ordered Mg₀.₅Zn₀.₅Ti₂Ag in R3̄m was studied in vdW-DF2, where its V/N equals 18.5 Å³/atom. ordered Cd₀.₅Zn₀.₅S₀.₅Se₀.₅ in R3m was studied in PET-MAD-S 1.6 (machine-learned potential) (remark: without LO-TO splitting), where its ω_max(Γ) equals 299 cm-1. F₃H₃Mo in R3m (at 8 GPa) was studied in r2SCAN+rVV10, where its V/N equals 7.7 Å³/atom. Within r²SCAN, CrMg₂O₆Sc in C2/m is found to have a volumetric mass density of 3.886 g cm⁻³, a mean nearest-neighbour distance of 1.921 Å, a cell parameter a of 8.976 Å, a length of lattice vector b of 5.437 Å, a unit-cell edge length c of 5.082 Å and a conventional-cell β of 123.7 degrees. Within rMS-RPBEl, F₅O₂Pd in P1 (at 1.5 GPa) is found to have a reflectance at 589 nm of 14.17 %, a 193 nm refractive index of 0.424 and an extinction coefficient k at 193 nm of 1.721. Within r²SCAN, AlCuMg₂ in P6₃/mmc is found to have a D(E) averaged from about 0.2 eV below to about 0.2 eV above EF of 0.279 states/eV per atom. ordered Sc₂SiTe₀.₂₅Se₀.₇₅ in R3̄m was studied in r²SCAN, where its V/N equals 21.3 Å³/atom. Within PBEsol, BeTe₅Zn₄ in I4̄ (on the lattice of BeCd4Te5) is found to have a Hill shear modulus of 21.65 GPa, a Hill Young's modulus EH of 49.49 GPa, a C11 of 48.77 GPa, a C12 of 8.83 GPa and a C13 of 11.65 GPa. PdAgZnTl in F-43m was studied in HSE06, where its bulk elastic modulus equals 92 GPa. HfSe₂Te₂W in P3m1 (at 1.5 GPa) was studied in rMS-RPBEl, where its D(E) averaged from about 0.2 eV below to about 0.2 eV above EF equals 0.287 states/eV per atom. F₆PtSr in Fm3̄m (+4.5% biaxial strain in the (001) plane, other dimensions held) was studied in r²SCAN (remark: doubtful), where its electron effective mass m* equals 1.93 m_e. CoCrH₆ in R3̄ was studied in LDA, where its net spin moment equals 0.38 Bohr magnetons per atom.